Simulation summary

periodic bulk crystal of GaF3 [R-3c], etch reaction GaF3(s) + H2(g) → GaHF2(g) + HF(g) by rev-vdW-DF2//r²SCAN+rVV10 (remark: only r2SCAN+rVV10 has a lab check's verdict) => overall ΔE per removed atom 2.47 eV
CrF3(01-12) at its fivefold site, reaction Cr* + 3 F* + 3 Sn(acac)2(g) → Cr vacancy + Cr(acac)3(g) + 3 SnF(acac)(g) at a top Cr atom (originally bonded to 5 F), lateral cell area of 1.27 nm² by r²SCAN+rVV10 (remark: this method missed its lab check on which materials etch; includes a rearrangement of the surface) => overall ΔE per removed atom 3.07 eV
CaF2(111) surface, reaction Ca* + 2 F* + 2 Zn(C2H5)2(g) → Ca vacancy + Ca(C2H5)2(g) + 2 ZnF(C2H5)(g) at a top Ca atom (originally bonded to 7 F), lateral cell area of 1.52 nm² by rev-vdW-DF2//r²SCAN+rVV10 (remark: r2SCAN+rVV10 missed its lab check on which materials etch) => overall ΔE per removed atom 9.09 eV
amorphous form of ZrF4, reaction Zr* + 4 F* + 2 CH3OH(g) → Zr vacancy + ZrF2(OCH3)2(g) + 2 HF(g) at a top Zr atom (originally bonded to 6 F), lateral cell area of 1.39 nm² by RPBE//r²SCAN+rVV10 (remark: r2SCAN+rVV10 missed its lab check on which materials etch; one site of one small amorphous model) => overall ΔE per removed atom 2.26 eV
clean CoO(100) surface, reaction Co* + 2 HCl(g) + 2 pyridine(g) → Co vacancy holding 2 H + CoCl2(py)2(g) (py = pyridine) at a top Co atom (originally bonded to 5 O), lateral cell area of 1.42 nm² by HSE06-D3(BJ)//r²SCAN+rVV10 (remark: not checked against measurements; a structure isn't fully relaxed) => overall ΔE per removed atom -2.34 eV
ZnF2(110), reaction Zn* + 2 F* + 2 PEt3(g) → Zn vacancy + ZnF2(PEt3)2(g) at a top Zn atom (originally bonded to 5 F), 1.65 nm² cell by HSE06-D3(BJ)//r²SCAN+rVV10 (remark: not checked against measurements) => overall ΔE per removed atom 1.32 eV
ScF3(100) (6-fold coordinated site), reaction Sc* + 3 F* + HNMe2(g) → Sc vacancy + ScF2(NMe2)(g) + HF(g) at a top Sc atom (originally bonded to 6 F), lateral cell area of 1.62 nm² by ωB97M-V//r²SCAN+rVV10 (remark: r2SCAN+rVV10 missed its lab check on which materials etch; includes a rearrangement of the surface; the vacancy's form may be peculiar to r2SCAN+rVV10) => overall ΔE per removed atom 5.83 eV
periodic bulk crystal of MnCl2 [R-3m], etch reaction MnCl2(s) + NMe3(g) → MnCl2(NMe3)(g) by r²SCAN+rVV10 => overall ΔE per removed atom 1.08 eV
β-PbF2(111), reaction Pb* + 2 F* + 2 NH3(g) → Pb vacancy + PbF2(NH3)2(g) at a top Pb atom (originally bonded to 7 F), 1.35 nm² cell by rev-vdW-DF2//r²SCAN+rVV10 (remark: not checked against measurements; the vacancy's form may be peculiar to r2SCAN+rVV10) => overall ΔE per removed atom 1.85 eV
Cl-terminated m-HfO2(-111) (9.2 Cl nm⁻²), reaction Hf* + 4 Cl* + CH3COOH(g) → Hf vacancy + HfCl3(CH3COO)(g) + HCl(g) at a top Hf atom (originally bonded to 4 O and 3 Cl), lateral cell area of 1.31 nm² by RPBE//r²SCAN+rVV10 (remark: r2SCAN+rVV10 missed its lab check on which materials etch; includes the strain of a crowded layer; may include a rearrangement of the surface) => overall ΔE per removed atom -2.27 eV
FeF3(01-12) at its fivefold site, reaction Fe* + 3 F* + HBr(g) → Fe vacancy + FeF2Br(g) + HF(g) at a top Fe atom (originally bonded to 5 F), lateral cell area of 1.33 nm² by rev-vdW-DF2//r²SCAN+rVV10 (remark: r2SCAN+rVV10 missed its lab check on which materials etch) => overall ΔE per removed atom 3.43 eV
periodic bulk crystal of SnF4 [I4/mmm], etch reaction SnF4(s) + 3 HI(g) → SnFI3(g) + 3 HF(g) by HSE06-D3(BJ)//r²SCAN+rVV10 (remark: only r2SCAN+rVV10 has a lab check's verdict) => overall ΔE per removed atom -0.63 eV
MgF2(110) surface, reaction Mg* + 2 F* + 2 H(Me2amd)(g) → Mg vacancy + Mg(Me2amd)2(g) + 2 HF(g) (Me2amd = N,N'-dimethylacetamidinate) at a top Mg atom (originally bonded to 5 F), lateral cell area of 1.58 nm² by RPBE//r²SCAN+rVV10 (remark: r2SCAN+rVV10 missed its lab check on which materials etch) => overall ΔE per removed atom 4.81 eV
periodic bulk crystal of InF3 [R-3c], etch reaction InF3(s) + DME(g) → InF3(DME)(g) (DME = 1,2-dimethoxyethane) by ωB97M-V//r²SCAN+rVV10 (remark: only r2SCAN+rVV10 has a lab check's verdict) => overall ΔE per removed atom 1.76 eV
α-AlF3(11-20) surface, reaction Al* + 3 F* + TMEDA(g) → Al vacancy + AlF3(TMEDA)(g) (TMEDA = tetramethylethylenediamine) at a top Al atom (originally bonded to 5 F), lateral cell area of 1.39 nm² by r²SCAN+rVV10 (remark: not checked against measurements) => overall ΔE per removed atom 1.97 eV
Ni(111) + adatom, reaction Ni* + 3 CO(g) → Ni(CO)3(g) at the added Ni atom (originally bonded to 3 Ni), lateral cell area of 1.30 nm² by r²SCAN+rVV10 (remark: not checked against measurements) => overall ΔE per removed atom -2.76 eV
bare r-TiO2(110) (r = rutile), reaction Ti* + 4 iPrOH(g) → Ti vacancy holding 4 H + Ti(OiPr)4(g) at a top Ti atom (originally bonded to 5 O), lateral cell area of 1.15 nm² by ωB97M-V//r²SCAN+rVV10 (remark: r2SCAN+rVV10 missed its lab check on which materials etch; sensitive to the slab's thickness) => overall ΔE per removed atom -1.10 eV
periodic bulk crystal of LaCl3 [P63/m], etch reaction LaCl3(s) + 2 PF3(g) → LaCl3(PF3)2(g) by RPBE//r²SCAN+rVV10 (remark: only r2SCAN+rVV10 has a lab check's verdict) => overall ΔE per removed atom 1.35 eV
BaF2(111) surface, reaction Ba* + 2 F* + HNMe2(g) → Ba vacancy + BaF(NMe2)(g) + HF(g) at a top Ba atom (originally bonded to 7 F), lateral cell area of 1.48 nm² by r²SCAN+rVV10 (remark: this method missed its lab check on which materials etch) => overall ΔE per removed atom 7.69 eV
HfF4(100) surface, reaction Hf* + 4 F* + 4 NH3(g) → Hf vacancy + Hf(NH2)4(g) + 4 HF(g) at a top Hf atom (originally bonded to 6 F), lateral cell area of 1.52 nm² by rev-vdW-DF2//r²SCAN+rVV10 (remark: r2SCAN+rVV10 missed its lab check on which materials etch) => overall ΔE per removed atom 7.56 eV
periodic bulk crystal of NiF2 [P42/mnm], etch reaction NiF2(s) + HNMe2(g) → NiF(NMe2)(g) + HF(g) by RPBE//r²SCAN+rVV10 (remark: only r2SCAN+rVV10 has a lab check's verdict) => overall ΔE per removed atom 1.64 eV
CdF2(111) surface, reaction Cd* + 2 F* + 2 HI(g) → Cd vacancy + CdI2(g) + 2 HF(g) at a top Cd atom (originally bonded to 7 F), lateral cell area of 1.50 nm² by rev-vdW-DF2//r²SCAN+rVV10 (remark: r2SCAN+rVV10 missed its lab check on which materials etch) => overall ΔE per removed atom 1.44 eV
fluorinated monoclinic HfO2(-111), with 18.3 F per nm², reaction Hf* + 4 F* + 2 NMe3(g) → Hf vacancy + HfF4(NMe3)2(g) at a top Hf atom (originally bonded to 6 F; already out on the surface, 6.3 Å from its lattice site), in a rebuilt form of the surface, 1.31 nm² cell by ωB97M-V//r²SCAN+rVV10 (remark: not checked against measurements; the surface has many rebuilt forms, and lower ones may exist; the surface is metastable, as it has a lower form) => overall ΔE per removed atom 0.28 eV
periodic bulk crystal of NiCl2 [R-3m], etch reaction NiCl2(s) + 2 CH3COOH(g) → Ni(CH3COO)2(g) + 2 HCl(g) by ωB97M-V//r²SCAN+rVV10 (remark: only r2SCAN+rVV10 has a lab check's verdict; a structure isn't fully relaxed; another spin state is close in energy) => overall ΔE per removed atom 2.89 eV
amorphous form of HfOF2, reaction Hf* + 4 F* + 2 Zn(C2H5)2(g) → Hf vacancy + HfF2(C2H5)2(g) + 2 ZnF(C2H5)(g) at a top Hf atom (originally bonded to 6 F), lateral cell area of 1.39 nm² by RPBE//r²SCAN+rVV10 (remark: r2SCAN+rVV10 missed its lab check on which materials etch; one site of one small amorphous model) => overall ΔE per removed atom 3.03 eV
periodic bulk crystal of La2O3 [P-3m1], etch reaction 1/2 La2O3(s) + 3 Htfac(g) → La(tfac)3(g) + 1.5 H2O(g) (tfac = trifluoroacetylacetonate) by HSE06-D3(BJ)//r²SCAN+rVV10 (remark: only r2SCAN+rVV10 has a lab check's verdict) => overall ΔE per removed atom -0.38 eV
YF3(010) plus one YF3 unit, reaction Y* + 3 F* + 3 Hhfac(g) → Y(hfac)3(g) + 3 HF(g) at the added Y atom (originally bonded to 6 F), lateral cell area of 1.66 nm² by HSE06-D3(BJ)//r²SCAN+rVV10 (remark: r2SCAN+rVV10 missed its lab check on which materials etch) => overall ΔE per removed atom 1.45 eV
periodic bulk crystal of ZnCl2 [Pna21], etch reaction ZnCl2(s) + H2O(g) → ZnCl(OH)(g) + HCl(g) by rev-vdW-DF2//r²SCAN+rVV10 (remark: only r2SCAN+rVV10 has a lab check's verdict) => overall ΔE per removed atom 2.19 eV
MgCl2(10-14), reaction Mg* + 2 Cl* + Htfac(g) → Mg vacancy + MgCl(tfac)(g) + HCl(g) (tfac = trifluoroacetylacetonate) at a top Mg atom (originally bonded to 5 Cl), 1.56 nm² cell by RPBE//r²SCAN+rVV10 (remark: r2SCAN+rVV10 missed its lab check on which materials etch) => overall ΔE per removed atom 1.49 eV
bare bixbyite Y2O3(111), reaction Y* + 3 Htfac(g) → Y vacancy holding 3 H + Y(tfac)3(g) (tfac = trifluoroacetylacetonate) at a top Y atom (originally bonded to 5 O), 1.94 nm² cell by HSE06-D3(BJ)//r²SCAN+rVV10 (remark: r2SCAN+rVV10 missed its lab check on which materials etch) => overall ΔE per removed atom -1.72 eV